Computed values

crystal	system	functional	remark	relative weight of the specified vibration in the band [%]
hydroxylated (101) face of α-cristobalite SiO₂ with 4.9 OH nm⁻² present as single silanols	band of the bend of OH bonded to Si (the 2nd highest in wavenumber of 3 such; one mode per cell) at the reacting site before the step Mg-O-H* + HfCl4 → Mg-O-HfCl3* + HCl (earlier: MgCp2 binds at O-H and loses Cp as CpH, then H2O replaces the grafted group's Cp with OH, releasing CpH), cell covering 1.6 square nanometres	r2SCAN+rVV10	other bonds also changed, which the equation doesn't show	78